Calculated properties

Task: estimate the PBE0-D3(BJ)//ωB97X-D3(BJ) result for an intermediate of the gas-phase ligand exchange PtH(MeCp)(CH3)2 + AlH3 → PtH2(MeCp)(CH3) + AlH2(CH3) (singlet state, after bond formation but before bond cleavage) (remark: not checked against measurements).
Answer: enthalpy at 298 K relative to the separated reactants -45.1 kJ/mol

Q: What does binary-encounter-Bethe (BEB) theory on Hartree-Fock orbitals with an ωB97M-V threshold give for gaseous SiCl2(SMe2) (name: dichloro(dimethyl sulfide)silicon) (remark: this method missed its lab check)?
A: The peak total electron-impact ionization cross section is 18.7 Å².

Q: What does HSE06 on r²SCAN geometries give for an O atom (bonded to 1 In and 2 Ga; to 1 In and 3 Ga without the defect; 3.28 Å from the defect) at interstitial H (charge +1; as a hydroxyl; nearest metals Ga at 2.4 Å, Ga at 2.6 Å, Ga at 2.9 Å, Ga at 2.9 Å and In at 3.1 Å) in indium gallium oxide (amorphous, 1 In per 5 Ga) (remark: such values missed their lab check; a learned potential made the glass; includes a lasting rearrangement of the glass)?
A: The quadrupole coupling C_Q of ¹⁷O is 3.86 MHz.

Q: What does r²SCAN ΔSCF on r²SCAN+rVV10 geometries give for a C atom (in C2H6Si; bonded to 3 H and Si; one of 2 alike) of the adsorbed product of the step SiMe3* → SiMe2* + Me* (earlier: SiMe3(NMe2) dissociates at its bond to NMe2) on Pt(111) (clean surface) (adsorbate coverage of 0.94 per nm²) (remark: not checked against measurements; the program warned about the relaxation's electronic state; the product may have lower forms)?
A: The core-level C 1s binding-energy shift (relative to C bonded to 3 H and Si in gaseous SiMe3(NMe2), after adding the adsorbate-free surface's work function) is -0.43 eV, the initial-state part of the C 1s shift (relative to C bonded to 3 H and Si in gaseous SiMe3(NMe2), after adding the adsorbate-free surface's work function) is 1.77 eV and the final-state (screening) part of the C 1s shift (relative to C bonded to 3 H and Si in gaseous SiMe3(NMe2), after adding the adsorbate-free surface's work function) is -2.20 eV.

Task: estimate the PBE0-D3(BJ) on r²SCAN+rVV10 geometries result for the reaction Si-Si + NH3 → Si-NH2 + H-Si of one molecule with one Si-Si bond in amorphous SiO_x network with stoichiometry x = 1.75 (represented by Si40O70) (representative site, bond length 2.31 Å, first shell of attacked Si: 3 O + 1 Si, first shell of leaving Si: 3 O + 1 Si at 104°, 112°, 113° to the bond) (remark: not checked against measurements; the glass is a bond-switching model; other bonds change too).
Answer: energy of the molecule beside the bond before it reacts (relative to the free gas and the empty glass) 0.43 eV

Task: estimate the PBEsol on r²SCAN+rVV10 geometries result for a shorted capacitor of tetragonal (P4mm) BaTiO3 (001) on SrO-ended SrRuO3(001) and under TiN(001) (17 cation planes thick, ending in TiO2, cubic perovskite SrRuO3 and rock-salt TiN strained to fit the film, abrupt single-domain model, polarized away from the top interface, reached by spontaneous reversal from the opposite polarity) (remark: not checked against measurements; the top electrode is strained by up to 6.1%; sensitive to spin; carriers spilled into the film in r2SCAN+rVV10, so barriers and fields reflect a pinned band edge, not the interface).
Answer: out-of-plane electric field in the film (negative if it opposes the polarization) 0.1 MV/cm

Q: What does r²SCAN+rVV10 give for the reaction SiH3* → SiH2* + H* (decomposition of an adsorbed fragment; the group's H moves to a surface Si atom that is three or more bonds from its site, and its Si atom bonds to a surface Si atom that is two bonds from its site) at the two atoms of one dimer (Si-SiH3 and Si-H) on otherwise clean Si(001)-2×1 with an in-plane strain of −1.5% (slab model with a 2.29 nm² lateral cell) (remark: not checked against measurements; a bare dimer is flat rather than buckled in some state)?
A: The reaction energy is -0.68 eV and the reaction energy (to the product, at the best site found) is -0.94 eV.

Q: What does HSE06 ΔSCF give for a Si atom (bonded to 3 O at 1.59 Å and 1 Cl at 2.12 Å; bonded to the added Cl; 1.8 Å into the amorphous SiO2 from the interface) at an O vacancy with added Cl (charge +1; 0.4 Å into the amorphous SiO2 from the interface) in a stack of model 2 of an amorphous SiO2 film on amorphous InGaZnO4 (remark: atoms' shifts narrowly missed their lab check; one small model of the interface; includes a wider rearrangement of the stack; the frozen core made Si's shifts 12% too large in test molecules)?
A: The core-level Si 2p binding-energy shift (relative to the same atom without the defect) is 0.85 eV.

Task: estimate the r²SCAN ΔSCF on r²SCAN+rVV10 geometries result for a Si atom (in C4H10NSi; bonded to N and 2 C, and to 2 Ti of the surface) of reacted SiMe2(NMe2)2 (split into C4H10NSi (on Ti), 2 × H (on Ti) and C2H6N (on Ti)) on Ti(0001) (clean surface) (adsorbate coverage of 0.84 per nm²) (remark: its lab check passed, but had no case like this; other products may be lower).
Answer: core-level Si 2p3/2 binding energy (from the Fermi level, calibrated to one measured line) 100.15 eV

Q: What does r²SCAN+rVV10 give for a C atom (bonded to 3 H and C; one of 4 alike) of intact adsorbed Hf(OEt)4 on bare Ru(0001) (coverage 0.63 per nm²)?
A: The shortest bond length C-H is 1.09 Å, the longest bond length C-H is 1.10 Å, the bond length C-C is 1.51 Å and the height above the adsorbate-free surface's top heavy atom is 3.3 Å.

Q: What does r²SCAN+rVV10 with HSE06 band edges give for a Ta-on-Cd substitution (Ta_{Cd}) in Mg3CdTe4 (P-43m) (alloy with ordered site occupancies, growth conditions best suited to forming the defect, μ_Ta − μ_Ta(elemental) = -0.09 eV, μ_Cd − μ_Cd(elemental) = -0.4 eV) (remark: not checked against measurements)?
A: The formation energy with Fermi level at valence band top (charge +2) is 0.42 eV, the formation energy with Fermi level at valence band top (charge +1) is 1.11 eV, the formation energy with Fermi level at valence band top (charge 0) is 3.33 eV, the formation energy with Fermi level at valence band top (charge -1) is 6.31 eV, the formation energy with Fermi level at valence band top (charge -2) is 9.38 eV and the formation energy with Fermi level in mid gap is 2.48 eV.

Task: estimate the HSE06 on r²SCAN geometries result for a Ga atom (bonded to 5 O; to 4 O without the defect; 2.42 Å from the defect) at interstitial H (charge -1; as a hydroxyl; nearest metals Ga at 2.4 Å, Ga at 2.5 Å, Ga at 2.6 Å, Ga at 2.8 Å and Zn at 3.0 Å) in gallium zinc oxide (amorphous, 2 Ga per 1 Zn) (remark: such values missed their lab check; a learned potential made the glass; metals trap two of the electrons; includes a lasting rearrangement of the glass).
Answer: quadrupole coupling C_Q of ⁷¹Ga 15.8 MHz

Q: What does DD-RSH-CAM give for Be on Zn's site in MgZn3Se4 (P-43m) (an ordered alloy)?
A: The distance from the Be atom to its nearest neighbour, Se (charge 0) is 2.27 Å and the displacement of the Be atom from the lattice site (charge 0) is 0.00 Å.

Q: What does PBEsol at r²SCAN's lattice give for As on Ga's site next to O on As's site in zinc-blende GaAs (F-43m) (charge +1, C3v symmetry, local vibrational mode: the only one, 2-fold degenerate)?
A: The harmonic wavenumber (64-site cell, one k-point) is 407 cm-1.

Q: What does vdW-DF2 give for Ta(110) with adsorbed TaCl5 and no other surface species or termination layer (molecular adsorption, coverage 0.81 nm⁻²) (remark: at best metastable, as a reacted form is lower in r2SCAN+rVV10)?
A: The shortest bond from adsorbate Ta to surface Ta is 2.78 Å.

Task: estimate the DFT-HSE06 result for a regular oxygen atom near the interface of Si4O5N2 on silicon(001) (0.2 Å into the Si from interface 1, total charge +1, reaction: H in a bond of the channel → H on the interface's O) (remark: one path at one site in one model; an end point may not be fully relaxed; the reactants have a lower arrangement; not checked against measurements).
Answer: reaction energy (final less initial state) -0.28 eV

Q: What does DFT-r2SCAN give for an O atom (bonded to 1 Ga and 3 Zn; 2.99 Å from the defect) at interstitial H (charge -1; as H on metal; nearest metals Zn at 1.6 Å, Zn at 1.8 Å, Ga at 3.1 Å, Ga at 3.2 Å and Zn at 3.3 Å) in gallium zinc oxide (amorphous, 1 Ga per 1 Zn) (remark: not checked against measurements; a learned potential made the glass; usually not the lowest form at this charge; without the cell's charged background, about 0.2 eV higher per unit of positive charge; with the core hole its sign may differ)?
A: The initial-state O 1s binding-energy shift (relative to its element's mean in the defect-free film) is 0.27 eV and the initial-state O 1s binding-energy shift (relative to the same atom without the defect) is 0.02 eV.

Task: estimate the DLPNO-CCSD(T)/CBS//B3LYP-D4 plus ωB97M-V/SMD solvation result for the aqueous cleavage of the Si-O bond of SiF3-OSiH3 (a cluster model of SiO2) by F⁻ (no further explicit waters, etchant at 1 mol/L, associative path) (remark: this method missed its lab check; the change with temperature is unreliable; rough, as its top isn't a saddle; with so few waters the barrier may be far off).
Answer: log10 of the Eyring rate per bond in s⁻¹ (80 °C, 1 mol/L of etchant) -8.1

Task: estimate the HSE06 on r²SCAN geometries result for an O atom (bonded to 1 In and 2 Zn; to 1 In and 3 Zn without the defect; 2.16 Å from the defect) at an O vacancy holding one H (charge +1; as H on metal; the missing O was bonded to 1 In and 3 Zn; nearest metals Zn at 1.9 Å, Zn at 1.9 Å, In at 2.4 Å, Zn at 2.8 Å and In at 3.0 Å) in indium zinc oxide (amorphous, 1 In per 2 Zn) (remark: such values missed their lab check; a learned potential made the glass; includes a lasting rearrangement of the glass).
Answer: quadrupole coupling C_Q of ¹⁷O 4.00 MHz

Task: estimate the HISS result for H_i defect in amorphous Sn-Zn oxide, cation ratio Sn:Zn = 1:1 (remark: a learned potential made the glass; not checked against measurements; only 5 of 18 sites gave a value; in r2SCAN it would probably ionise first at most sites; a larger cell would probably lower r2SCAN's barrier at some sites).
Answer: standard deviation over sites of the lowest single-hop barrier (charge -1, from H on metal to a hydroxyl) 0.25 eV

Q: What does r²SCAN+rVV10 give for the etch step (*N)SiF3 + H(g) → *N• + SiHF3(g) (H• breaking the last Si-N back bond, from the Si side; once the site has reacted with 2 HF) on β-Si3N4(0001) with 6.0 NH2 and 6.0 NH per nm² (1.50 nm² cell)?
A: The change in the cell's outward dipole (after the step, with any gaseous product gone, from the surface before the step) is 0.31 e Å.

Q: What does RPBE give for cobalt (Fm-3m) (sheared along [1-10] on (111), cell otherwise free to relax)?
A: The true shear stress (at 1.4% shear strain) is 1.00 GPa, the true shear stress (at 3.5% shear strain) is 2.39 GPa, the true shear stress (at 7% shear strain) is 4.06 GPa, the true shear stress (at 10.5% shear strain) is 4.69 GPa, the true shear stress (at 11.4% shear strain) is 4.75 GPa and the true shear stress (at 12.2% shear strain) is 4.80 GPa.

Task: estimate the r²SCAN + Landauer transport result for Ru at the Σ11 (332)[1-10] symmetric tilt grain boundary in fcc Cu (substituting for Cu, 0.83 solute atoms per nm²) (remark: this method missed its lab check on pure metals' clean boundaries; may not be converged).
Answer: specific resistance added to the clean boundary's 0.106 fΩ m², specific resistance 0.288 fΩ m², mean electron reflection probability 24.4 % and Landauer conductance per area 0.8478 ×10¹⁵ S/m²

Task: estimate the DFT-HSE06 result for Al on Zr's site next to Ti on Hf's site in HfZrO4 (Pc) (polar orthorhombic phase, Hf and Zr in alternate (001) planes, charge 0, spin 1/2, about C1 symmetry, nucleus: O with 1 Al at 1.97 Å, 1 Hf at 2.31 Å and 1 Zr at 2.46 Å, with the most spin) (remark: a lower, rearranged state exists).
Answer: principal ¹⁷O hyperfine value (smallest in size) 74.3 MHz, principal ¹⁷O hyperfine value (middle in size) 74.6 MHz, principal ¹⁷O hyperfine value (largest in size) -304 MHz and core-polarization part of the isotropic ¹⁷O hyperfine coupling 108 MHz